Calculated properties

Calculations on walstromite (BaCa2Si3O9) (elements: Ba and Ca) with DFT-r2SCAN yield a formation energy E_f of the most favorable Ba–Ca swap defect of 0.91 eV.